r²SCAN+rVV10//rev-vdW-DF2 gives COOH adsorbed on Ru(0001) precovered with 1.9 chd per nm² (1.59 nm² cell, chd: 1,3-cyclohexadiene) (remark: the same calculation in rev-vdW-DF2 missed its lab check on clean surfaces; the clean surface's cell may differ in width) a change in E<sub>ads</sub> with respect to the pristine surface (positive = less strongly bound) of 0.00 eV.
r²SCAN with a full core hole gives an O atom (neighbours Ga at 1.87 Å (which has 4 O), Ga at 1.91 Å (6 O), In at 2.02 Å (4 O)) in amorphous In-Ga-Zn oxide (In:Ga:Zn = 1:4:1) (defect-free, quenched sample 6, 1 eV broadening, energy scale calibrated to ZnO's measured peak) (remark: not checked against measurements; a learned potential made the glass) an O K-edge σ<sub>abs</sub> at peak 1 of 5 of 0.86 Mb, a σ<sub>abs</sub> at O K-edge peak 2 of 5 of 0.82 Mb, an O K-edge XAS peak height (absolute cross section, 3rd of 5 peaks) of 0.82 Mb, an O K-edge XAS intensity at the top of peak 4 of 5 (as a cross section) of 0.63 Mb and an O K-edge XAS intensity at the top of peak 5 of 5 (as a cross section) of 0.55 Mb.